| Compound | Space group | Case | Theory | Remark | Result |
|---|---|---|---|---|---|
| wurtzite AlN | P6_3mc | Zr_{Al}–H_{i} complex, charge 0 | r²SCAN | such values missed their lab check | nitrogen 1s initial-state chemical shift in binding energy, referenced to the perfect lattice and averaged over the 2 atoms in the lower-valued of 2 distinct sets lying 2.0 Å from the centre of the defect -0.03 eV; initial-state ΔE_B(N 1s) w.r.t. perfect crystal (one atom at r = 2.0 Å from defect center, higher-valued of 2 site types at this r) 0.20 eV; N 1s binding energy shift from the defect-free crystal in the initial-state approximation, for one atom 2.9 Å from the defect centre (lower value of 2 site types at this distance) -0.38 eV; mean N 1s BE shift vs. defect-free bulk in the initial-state approximation (2 atoms 2.9 Å from the defect centre, higher-valued of 2 groups at this distance) -0.14 eV; N 1s E_B(defective) − E_B(pristine) in the initial-state picture for an atom 3.1 Å from the defect centre -0.05 eV; N 1s E_B(defective) − E_B(pristine) in the initial-state picture for an atom 3.4 Å from the defect centre 0.49 eV |
| Si2N2O | Cmc21 | Al on Si's site next to F on O's site, charge 0 | r²SCAN | such values missed their lab check | N 1s binding energy shift from the defect-free crystal in the initial-state approximation, for one atom 2.2 Å from the defect centre (lower value of 2 site types at this distance) -0.74 eV; mean N 1s BE shift vs. defect-free bulk in the initial-state approximation (2 atoms 2.2 Å from the defect centre, higher-valued of 2 groups at this distance) -0.68 eV; Si 2p E_B(defective) − E_B(pristine) in the initial-state picture for an atom 2.5 Å from the defect centre 0.87 eV; Si 2p E_B(defective) − E_B(pristine) in the initial-state picture for an atom 3.1 Å from the defect centre -0.23 eV; Si 2p binding-energy shift from the defect-free crystal in the initial-state approximation (average of 2 atoms 3.3 Å from the defect center) -0.27 eV; N 1s binding-energy shift from the defect-free crystal in the initial-state approximation (average of 2 atoms 3.3 Å from the defect center) 0.45 eV |
| hexagonal BN | - | N_{B}–Si_{B} complex, at the measured lattice, charge +1 | r²SCAN | such values missed their lab check | N 1s E_B(defective) − E_B(pristine) in the initial-state picture for an atom 2.8 Å from the defect centre 2.73 eV |